Compound & Symmetry & System & Functional & Result \\
\hline
Co6FeNi2 & - & (001)-cut slab, thickness t ≈ 10 Å (ordered-cell indices), Pt substitution at the outermost Co sites & PBEsol+DMFT & largest lasting moment of a d shell in the paramagnet 2.340 μB; largest instantaneous moment of a d shell 2.667 μB \\
CCrN3Ti3 & R3m & point defect Sn_Ti (site 1 of 3), 16.7% Sn doping & PBEsol+DMFT & largest lasting moment of a d shell in the paramagnet 2.359 μB; largest instantaneous moment of a d shell 2.719 μB \\
IrCoNi2Al4 & R-3m & Pd substituting for Ir, 1 in 4 & PBEsol+DMFT & largest lasting moment of a d shell in the paramagnet 0.436 μB; largest instantaneous moment of a d shell 1.354 μB \\
Sr2VN3 & C2/c & - & PBEsol+DMFT & largest lasting moment of a d shell in the paramagnet 0.000 μB; largest instantaneous moment of a d shell 1.606 μB \\
Cr3HfTi2N6 & P3m1 & - & PBEsol+DMFT & largest lasting moment of a d shell in the paramagnet 2.690 μB; largest instantaneous moment of a d shell 2.962 μB \\
FeAsO4 & C2 & - & PBEsol+DMFT & largest lasting moment of a d shell in the paramagnet 4.677 μB; largest instantaneous moment of a d shell 4.707 μB \\
FeHO2 & P1 & neutral point defect V_O (site 4 of 4), supercell of 32 atoms & PBEsol+DMFT & largest lasting moment of a d shell in the paramagnet 4.718 μB; largest instantaneous moment of a d shell 4.743 μB \\
Rb2PdBr2ClI & Amm2 & - & PBEsol+DMFT & largest lasting moment of a d shell in the paramagnet 0.001 μB; largest instantaneous moment of a d shell 0.790 μB \\
potassium copper fluoride & Pm-3m & point defect Cl_F, 16.7% Cl doping & PBEsol+DMFT & largest lasting moment of a d shell in the paramagnet 0.963 μB; largest instantaneous moment of a d shell 0.983 μB \\
Al5CoCu2Ru2 & P4mm & - & PBEsol+DMFT & largest lasting moment of a d shell in the paramagnet 0.213 μB; largest instantaneous moment of a d shell 1.373 μB \\
AlFe3Ge (10-11) & R-3m & 8.4 Å thick & PBEsol+DMFT & largest lasting moment of a d shell in the paramagnet 1.924 μB; largest instantaneous moment of a d shell 2.369 μB \\
niobium monoxide & Pm-3m & point defect W_Nb, 4.17% W doping & PBEsol+DMFT & largest lasting moment of a d shell in the paramagnet 0.126 μB; largest instantaneous moment of a d shell 1.594 μB \\
Cl6Mg2Mn & C2/m & free-standing 2D crystal, 2 layers thick & PBEsol+DMFT & largest lasting moment of a d shell in the paramagnet 4.868 μB; largest instantaneous moment of a d shell 4.880 μB \\
AuH3Ti3 & Pm-3n & point defect Ga_Au, site fraction 1/4 & PBEsol+DMFT & largest lasting moment of a d shell in the paramagnet 0.207 μB; largest instantaneous moment of a d shell 1.644 μB \\
Hf6NiTe2 & P31m & point defect Br_Te, site fraction 1/6 & PBEsol+DMFT & largest lasting moment of a d shell in the paramagnet 0.057 μB; largest instantaneous moment of a d shell 1.075 μB \\
Fe12Hf2P7 & P-6 & point defect Ta_Hf (18-fold site), site fraction 1/4 & PBEsol+DMFT & largest lasting moment of a d shell in the paramagnet 0.464 μB; largest instantaneous moment of a d shell 1.803 μB \\
Co2MgNb (110) & P4/mmm & 4.3 Å thick & PBEsol+DMFT & largest lasting moment of a d shell in the paramagnet 0.201 μB; largest instantaneous moment of a d shell 1.763 μB; mass enhancement of the quasiparticles 1.353 \\
Al5Co2IrNi2 & P4mm & - & PBEsol+DMFT & largest lasting moment of a d shell in the paramagnet 0.338 μB; largest instantaneous moment of a d shell 1.337 μB; mass enhancement of the quasiparticles 1.457 \\
Cd4FeOSe4 & I-4 & - & PBEsol+DMFT & largest lasting moment of a d shell in the paramagnet 3.419 μB; largest instantaneous moment of a d shell 3.480 μB \\
FeMnSi4 & P4/mmm & - & PBEsol+DMFT & largest lasting moment of a d shell in the paramagnet 0.451 μB; largest instantaneous moment of a d shell 1.802 μB \\
N5Nb4 & I4/m & - & PBEsol+DMFT & largest lasting moment of a d shell in the paramagnet 0.089 μB; largest instantaneous moment of a d shell 1.550 μB \\
D03 Fe3Ge & - & point defect Cu_Fe (next to 8 Fe), 8.33% Cu doping & PBEsol+DMFT & largest lasting moment of a d shell in the paramagnet 2.344 μB; largest instantaneous moment of a d shell 2.607 μB \\
FeIr3Ru & C2/m & - & PBEsol+DMFT & largest lasting moment of a d shell in the paramagnet 1.324 μB; largest instantaneous moment of a d shell 2.216 μB; mass enhancement of the quasiparticles 1.806 \\
S8SnTaV2 & P2/m & - & PBEsol+DMFT & largest lasting moment of a d shell in the paramagnet 1.635 μB; largest instantaneous moment of a d shell 2.244 μB; mass enhancement of the quasiparticles 2.442 \\
Co2Ge2Lu (100) & I4/mmm & 3.9 Å thick & PBEsol+DMFT & largest lasting moment of a d shell in the paramagnet 0.322 μB; largest instantaneous moment of a d shell 1.425 μB; mass enhancement of the quasiparticles 1.460 \\
FeSb5Zr10 & C2 & point defect Sc_Zr (6-fold site), site fraction 1/20 & PBEsol+DMFT & largest lasting moment of a d shell in the paramagnet 1.047 μB; largest instantaneous moment of a d shell 2.057 μB \\
L21 AlCu2Ti & - & vanadium on the Ti site, 25% V doping & PBEsol+DMFT & largest lasting moment of a d shell in the paramagnet 1.760 μB; largest instantaneous moment of a d shell 2.517 μB \\
KSr2Nb3O9 & P-3m1 & - & PBEsol+DMFT & largest lasting moment of a d shell in the paramagnet 0.144 μB; largest instantaneous moment of a d shell 1.444 μB \\
Co5FeMn6 (001) & Immm & 5.9 Å thick & PBEsol+DMFT & largest lasting moment of a d shell in the paramagnet 3.525 μB; largest instantaneous moment of a d shell 3.687 μB \\
Mo2N4TiV (11-20) & P-6m2 & 4.2 Å thick & PBEsol+DMFT & largest lasting moment of a d shell in the paramagnet 0.284 μB; largest instantaneous moment of a d shell 1.763 μB; mass enhancement of the quasiparticles 1.261 \\
CoNi2Pd2 & I4/mmm & - & PBEsol+DMFT & largest lasting moment of a d shell in the paramagnet 1.844 μB; largest instantaneous moment of a d shell 1.968 μB \\
L10 NiPt & P4/mmm & Na substituting for Ni, 1 in 16 & PBEsol+DMFT & largest lasting moment of a d shell in the paramagnet 0.419 μB; largest instantaneous moment of a d shell 1.068 μB \\